Calculated properties

transition-state theory with Eckart tunneling on ωB97M-V//ωB97X-D3(BJ) run on gas-phase ligand exchange Ir(acac)(CO)2 + Si2H6 → IrH(CO)2 + CH3C(O)CHC(CH3)OSiH2SiH3, acac: acetylacetonate (remark: not checked against measurements) finished: log10 of the reaction efficiency k/k_coll at 100 °C in the high-pressure limit = -18.6, log10 of the reaction efficiency k/k_coll at 200 °C in the high-pressure limit = -15.4, log10 of the reaction efficiency k/k_coll at 300 °C in the high-pressure limit = -13.6, log10 of the reaction efficiency k/k_coll at 400 °C in the high-pressure limit = -12.4
r2SCAN run on OsAl [#221], one C atom captured by the Os monovacancy, C next to 2 Al and 3 Os finished: C Bader charge = -1.48 e, C Bader volume = 10.8 Å3
optB88-vdW//rev-vdW-DF2 run on reaction Rh(CH2CHCH2)(CO)2(g) + 6 HCOOH(g) → Rh(s) + 11 CO(g) + 11/2 H2(g) + 3 H2O(g) (remark: this method missed its lab check, putting depositions too far uphill) finished: reaction energy (electronic) = 10.07 eV, Gibbs reaction energy at 200 °C, all gases at 1 bar each = 0.13 eV, Gibbs reaction energy at 300 °C, all gases at 1 bar each = -1.59 eV, Gibbs reaction energy at 400 °C, all gases at 1 bar each = -3.31 eV
r2SCAN-D4//ωB97X-D3(BJ) run on pre-reaction complex of the gas-phase reaction MoOF₄ + Si(NH₂)₄ → MoO(NH₂)F₃ + SiF(NH₂)₃, singlet; second reactant: a molecular model of an amino group; surface modeled: silicon nitride (remark: not checked against measurements) finished: enthalpy relative to the separated reactants at 298 K = -97.2 kJ/mol
r2SCAN+rVV10 run on rock salt AlN with Mg on 33.3% of the cation sites and V on 16.7% of the cation sites, stress-free, one quasi-random Al24Mg16V8N48 cell finished: effective coordination number of Al = 5.6, mean bond length at Al sites = 2.034 Å, effective coordination number of V = 4.4, mean bond length at V sites = 1.907 Å, effective coordination number of Mg = 5.9, mean bond length at Mg sites = 2.132 Å
r2SCAN run on amorphous In-Ga-Zn-O (In:Ga:Zn = 3:1:1), O atom (bonded to 2 In and 1 Ga at 1.81 to 2.23 Å), defect-free, quenched sample 3 (remark: such values missed their lab check; a learned potential made the glass) finished: C_Q (e²qQ/h) of ¹⁷O = 4.93 MHz, asymmetry ηQ of the quadrupole coupling tensor = 0.87
rev-vdW-DF2 run on surface-bound SiH₂CH₃ on silicon-terminated TaSi₂(101̄2) finished: shortest Si-Si bond length at the adsorbate/surface interface = 2.46 Å, minimum bond length from adsorbed-species silicon to surface tantalum = 2.63 Å, minimum bond length from adsorbed-species hydrogen to surface tantalum = 1.86 Å, internal C-H bond length of the adsorbate = 1.10 Å, internal C-Si bond length of the adsorbate = 1.89 Å, internal Si-H bond length of the adsorbate = 1.75 Å
r2SCAN+rVV10//rev-vdW-DF2 run on Cl transfer from ScCp2Cl* to AlCl₂* to form ScCp2* and AlCl₃* on Al/Sc-terminated Al₃Sc(111) (remark: this method puts whole depositions too far uphill) finished: ΔE of reaction with adsorbates at infinite separation = 0.26 eV
rev-vdW-DF2 run on CH₃F* → CH₃* + F* on Ir(211) (remark: not checked against measurements) finished: ΔE of reaction with adsorbates at infinite separation = -1.38 eV
ωB97M-V//ωB97X-D3(BJ) run on RhCl(PF₃)⁺ → RhCl⁺ + PF₃ (gas phase) (remark: not checked against measurements) finished: dissociation energy D_0 = 1.97 eV
transition-state theory on r2SCAN+rVV10 run on amorphous SiO₂ after drying, with exposed, strained Si and a free OH coverage of 1.4 per nm², reaction B2H6 → B2H5* + H* (in which further bonds part too, opening one of the surface's Si-O bonds), 1.45 nm² cell, gas at 10 Pa (remark: this method missed its lab check on sticking probabilities; one patch of a glass that a learned potential made; other bonds change too; the product can fall back, so it assumes a further step that takes 1 s; the slab has a lower form) finished: log₁₀ of the net reaction rate per surface site (s⁻¹) at 150 °C, side reactions ignored = -1.6, log₁₀ of the net reaction rate per surface site (s⁻¹) at 250 °C, side reactions ignored = -1.1, log₁₀ of the net reaction rate per surface site (s⁻¹) at 350 °C, side reactions ignored = -0.8, log₁₀ of the net reaction rate per surface site (s⁻¹) at 450 °C, side reactions ignored = -1.9
r2SCAN run on amorphous In-Ga-Zn-O (In:Ga:Zn = 1:1:2), O atom (bonded to 1 Ga and 3 Zn; 2.90 Å from the defect) at an O vacancy (charge +2; the missing O was bonded to 1 In, 1 Ga and 2 Zn; nearest metals Zn at 1.7 Å, In at 2.3 Å, Ga at 2.5 Å, Zn at 3.1 Å and Zn at 3.3 Å) (remark: not checked against measurements; a learned potential made the glass; includes a lasting rearrangement of the glass; without the cell's charged background, about 0.2 eV higher per unit of positive charge; with the core hole its sign may differ) finished: initial-state O 1s core-level shift (CLS) from the mean O binding energy in the defect-free film = -0.17 eV, initial-state chemical shift of the O 1s XPS binding energy from the same atom's defect-free value = -0.08 eV
BEEF-vdW on rev-vdW-DF2 geometries run on adsorbate-free Mo(110) surface, ordered monolayer of the carboxylic acid C9H18O2 (R-COOH → RCOO* + ½ H2, R = octyl), 4.09 molecules per nm², 2 per cell (remark: not checked against measurements; a carboxylate has bent over, and binds through its carbon too) finished: grafting energy per molecule from the vapour onto the ungrafted surface (favourable when negative) = -2.18 eV
CCSD(T)//ωB97X-D3(BJ) run on the gas-phase dissociative electron attachment e⁻ + ZnEt(NCO) → Zn(NCO)⁻ + C2H5 (remark: not checked against measurements) finished: thermochemical threshold Eth(0 K) = 0.92 eV
HSE06-D3(BJ)//r2SCAN+rVV10 run on H/Si(001)-(2×1), H-covered everywhere but the reaction site, reaction Cl* + H* → HCl(g) (recombinative desorption) at facing atoms of two dimer rows (Si-Cl and Si-H), 2.36 nm² cell (remark: not checked against measurements) finished: overall reaction energy, products separated = 3.18 eV
HSE06 ΔSCF run on amorphous Al2O3 on amorphous InGaZn4O7, Al atom (bonded to 5 O at 1.77 to 1.96 Å; 1.8 Å into the amorphous Al2O3 from the interface) in a stack (remark: atoms' shifts narrowly missed their lab check; one small model of the interface; the frozen core made Al's shifts 12% off in test molecules) finished: Al 2p CLS vs. mean BE inside a-Al₂O₃ = -0.01 eV
scalar-relativistic ωB97M-V run on neutral Be atom interacting with a neutral Ga atom in vacuum, lowest electronic state found, relative to the separate atoms (remark: not checked against measurements) finished: interatomic potential energy U(r) at r = 0.35 Å = 709.9 eV, interatomic potential energy U(r) at r = 0.4 Å = 515.7 eV, interatomic potential energy U(r) at r = 0.45 Å = 383.4 eV, interatomic potential energy U(r) at r = 0.5 Å = 287.3 eV, interatomic potential energy U(r) at r = 0.6 Å = 163.2 eV, interatomic potential energy U(r) at r = 0.7 Å = 96.28 eV
B2GP-PLYP-D3(BJ)//ωB97X-D3(BJ) run on gas-phase dissociation Ti(NH2)3(NMe2) → Ti(NH2)3 + NMe2 (remark: not checked against measurements) finished: bond dissociation energy at 0 K = 3.38 eV
r2SCAN-D4//ωB97X-D3(BJ) run on gas-phase dissociative ionization e⁻ + TiCpBr3 → TiCpBr2 + Br⁺ + 2 e⁻ (remark: not checked against measurements) finished: thermochemical threshold Eth(0 K) = 15.03 eV
r2SCAN run on oxygen-deficient wurtzite ZnO (2.08% of O sites vacant, no charge compensation), stress-free, Zn48O47 cell, single domain (remark: not checked against measurements) finished: stiffness coefficient C11 = 202 GPa, stiffness coefficient C12 = 121 GPa, stiffness coefficient C13 = 106 GPa, stiffness coefficient C33 = 214 GPa, stiffness coefficient C44 = 38 GPa
HSE06 (relaxed in HSE06) run on O₂ interstitial in amorphous In-Ga oxide with a cation ratio of In:Ga = 1:1, at a site beside a void where it rests at charge 0 as a triplet O2 molecule, with O bonded to no metal, and O bonded to In at 2.44 Å, Fermi level at the conduction band minimum, against O2 gas (remark: a learned potential made the glass; not checked against measurements, and a related check on crystals missed; without dispersion; one site in one model) finished: defect formation energy, q = 0 = 1.30 eV, defect formation energy, q = -1 = 0.16 eV, defect formation energy, q = -2 = -0.39 eV
optB88-vdW//rev-vdW-DF2 run on the reaction O2* → 2 O* on Ru(0001) precovered with 1.9 (EtCp) per nm², 1.59 nm² cell (remark: not checked against measurements; an adsorbed state may be short-lived) finished: ΔE of reaction with adsorbates at infinite separation = -3.39 eV
r2SCAN with spin–orbit coupling + Boltzmann transport with a constant mean free path run on parkerite-type Ni₃Bi₂S₂, r2SCAN structure, axes c < b < a (remark: the same calculation in r2SCAN missed its lab check) finished: direction-averaged initial slope dρ_H/dB of the ordinary Hall resistivity at 295 K (negative if electron-like) = -1.06 ×10⁻¹⁰ m³/C
B2GP-PLYP-D3(BJ)//ωB97X-D3(BJ) run on gas-phase dissociative ionization e⁻ + ZrCl3(OPh) → ZrCl2(OPh) + Cl⁺ + 2 e⁻ (remark: not checked against measurements) finished: thermochemical threshold Eth(0 K) = 17.91 eV
PBE0-D3(BJ)//ωB97X-D3(BJ) run on the gas-phase dissociative electron attachment e⁻ + Mg(NEt2)(OH) → Mg(NEt2) + OH⁻ (remark: not checked against measurements) finished: thermochemical threshold Eth(0 K) = 2.90 eV
CCSD(T)//ωB97X-D3(BJ) run on appearance of I⁺ from gaseous BClI under electron impact (co-products: BCl + 2 e⁻) (remark: not checked against measurements) finished: thermochemical threshold Eth(0 K) = 11.95 eV
PBEsol (partly with r2SCAN force constants) + T-matrix and Boltzmann transport run on alpha-aluminum(III) oxide [#167], point defect Ce(Al), charge +1, no free-carrier scattering, 1e20 defects/cm³ (remark: the same calculation in r2SCAN missed its lab check on dopants that give free carriers; the defect's scattering is probably a little low; may not be converged in the phonon mesh) finished: κ_lat perpendicular to c at 300 K = 24.0 W/mK, lattice thermal conductivity along the c axis at 300 K = 24.2 W/mK
HISS run on monoclinic hafnium(IV) oxide [#14], Sc(Hf)-Hᵢ complex, net spin 1 μB at charge -1 and 0 μB at charge -2 (remark: one charge is never the lowest (negative U); the pair isn't bound at some charges; the host also self-traps holes; such values missed their lab check) finished: vertical optical emission energy, defect to valence band, charge -2 before capture = 1.63 eV
ωB97M-V//ωB97X-D3(BJ) run on gaseous OtBu⁻, anion of: tert-butoxyl radical finished: 2S+1 (ground state) = 1
PBEsol run on polar orthorhombic (Pca21) HfO2 with Sn on 18.8% of the cation sites, stress-free, one quasi-random Hf26Sn6O64 cell, single domain, axis 1 the long one and 3 along the polarization as counted from fluorite (remark: not checked against measurements) finished: stiffness coefficient C44 = 86 GPa, stiffness coefficient C55 = 71 GPa, stiffness coefficient C66 = 120 GPa
r2SCAN run on a-GaZnO (Ga:Zn = 1:5), Zn atom (bonded to 4 O; 3.28 Å from the defect) at an O vacancy holding one H (charge +1; as H on metal; the missing O was bonded to 2 Ga and 1 Zn; nearest metals Ga at 1.7 Å, Zn at 1.8 Å, Ga at 3.0 Å, Zn at 3.5 Å and Zn at 3.5 Å) (remark: not checked against measurements; a learned potential made the glass; includes a lasting rearrangement of the glass; without the cell's charged background, about 0.2 eV higher per unit of positive charge; with the core hole its sign may differ) finished: initial-state Zn 1s core-level shift (CLS) from the mean Zn binding energy in the defect-free film = -0.16 eV, initial-state chemical shift of the Zn 1s XPS binding energy from the same atom's defect-free value = -0.17 eV
scalar-relativistic r2SCAN run on neutral Sn atom interacting with a neutral Re atom in vacuum, lowest electronic state found finished: energy of the HOMO with the atoms 0.9 Å apart = -5.60 eV, energy of the HOMO with the atoms 1 Å apart = -5.56 eV, energy of the HOMO with the atoms 1.1 Å apart = -5.37 eV, energy of the HOMO with the atoms 1.2 Å apart = -5.19 eV, energy of the HOMO with the atoms 1.3 Å apart = -4.95 eV, energy of the HOMO with the atoms 1.4 Å apart = -4.71 eV